Simulation summary

## CdGa2O4 [R3m, no. 160]
DFT-HSE06 results
heat of formation: -1.69 eV atom⁻¹
experimental value: CdGa2O4 (Fd-3m): formation enthalpy = -1355 kJ/mol (298 K)

## VW8 [I4/mmm], +1.8% shear strain between [100] and [001]
DFT-r2SCAN results
mean distance to the closest neighbouring atom: 2.702 Å
distance from vanadium to the closest atom in its first coordination shell: 2.698 Å
largest V–ligand distance in the first coordination shell: 2.732 Å

## HfRu2Cu [P4/mmm, no. 123], at 12 GPa
DFT-HSE06 results
electronic density of states near the Fermi level (within about 0.2 eV): 0.592 states/eV per atom

## C4H6N6O3 [C2/c, no. 15], +2.4% biaxial strain in the (001) plane, other dimensions held
HSE06+D3 results
computed band gap: 3.57 eV